Cu2GeSSe2 [Imm2] was studied in r2SCAN, where its formation energy per atom equals -0.32 eV atom⁻¹. InZnZr [P63/mmc] was studied in PBEsol, where its formation energy per atom equals -0.18 eV atom⁻¹. Within SevenNet-l3i5 (machine-learned potential), Al9SrY2 [R-3m] is found to have a formation energy per atom of -0.36 eV atom⁻¹. Ca2HgO3 [R-3m] was studied in WC, where its formation energy per atom equals -2.27 eV atom⁻¹. Within PET-OMAD-S (machine-learned potential), GaAlP2 [P-4m2] is found to have a formation energy per atom of -0.48 eV atom⁻¹. CdHgSeTe [I212121] was studied in r2SCAN, where its formation energy per atom equals -0.43 eV atom⁻¹. Within r2SCAN+rVV10, HgMn3Te4 [P1] (remark: doubtful: it includes the strain energy of another functional's geometry) is found to have a formation energy per atom of -0.46 eV atom⁻¹. Within PBEsol, Ga7P5As2 [R3m] is found to have a formation energy per atom of -0.38 eV atom⁻¹. Within HSE06, Ta4Zr2C3 [P31m] is found to have a formation energy per atom of -0.71 eV atom⁻¹. TaVO5 [P-1] was studied in r2SCAN, where its formation energy per atom equals -2.74 eV atom⁻¹. Within r2SCAN+rVV10, Ti3Te [Pm-3n] (remark: doubtful: it includes the strain energy of another functional's geometry) is found to have a formation energy per atom of -0.40 eV atom⁻¹. Within PBEsol, CdHg2Zn3Se6 [Pmm2] is found to have a formation energy per atom of -0.48 eV atom⁻¹. Within r2SCAN, Mg5S2Se3 [Imm2] is found to have a formation energy per atom of -1.54 eV atom⁻¹. Al4NiPdY2 [Amm2] was studied in OFR2 (remark: doubtful: it includes the strain energy of another functional's geometry), where its formation energy per atom equals -0.74 eV atom⁻¹. barium disulfide (BaS2) [I4/mcm] was studied in r2SCAN, where its formation energy per atom equals -1.66 eV atom⁻¹. Within AM05+SOC, Al2Ir [Fm-3m] is found to have a formation energy per atom of -0.61 eV atom⁻¹. Within MACE-MPA-0 (machine-learned potential), MoW2 [Cmmm] is found to have a formation energy per atom of 0.00 eV atom⁻¹. Na2AlInH8 [Amm2] was studied in r2SCAN+D3(BJ)-ATM, where its formation energy per atom equals -0.12 eV atom⁻¹. Within r2SCAN+SOC, Rh2TiZn [Pmmm] is found to have a formation energy per atom of -0.81 eV atom⁻¹. Within PET-MAD-S 1.6+D3(BJ) (machine-learned potential), AlGa2N4Y [I-4] is found to have a formation energy per atom of -1.11 eV atom⁻¹. Within r2SCAN+rVV10, BrCl3CsNa2Rb [Cm] (remark: doubtful: it includes the strain energy of another functional's geometry) is found to have a formation energy per atom of -2.13 eV atom⁻¹. AgAlS3SeZn2 [Cm] was studied in PBEsol, where its formation energy per atom equals -0.74 eV atom⁻¹. Within HSE06, silver aluminum diselenide (AgAlSe2) [P-4m2] is found to have a formation energy per atom of -0.74 eV atom⁻¹. Within AM05, CdHf5 [P4/mmm] is found to have a formation energy per atom of -0.01 eV atom⁻¹.